Calculated properties

Q: What does r²SCAN+rVV10 give for InGeTe3 (space group R-3) (temperature: 390, grain: 20)?
A: The lattice thermal conductivity in its best direction at 390 K by the Boltzmann equation in r2SCAN is 1.75 W/(m K), the mean lattice thermal conductivity with one isotope of each element at 390 K by the Boltzmann equation in r2SCAN is 1.36 W/(m K), the share of the heat-carrying phonons' scattering that is by four-phonon collisions at 390 K by the Boltzmann equation in r2SCAN is 8.1 %, the free path beyond which half of the heat is carried at 390 K by the Boltzmann equation in r2SCAN is 26.7 nm, the lattice thermal conductivity along a at 390 K by the Boltzmann equation in r2SCAN is 1.75 W/(m K) and the lattice thermal conductivity along b at 390 K by the Boltzmann equation in r2SCAN is 1.75 W/(m K).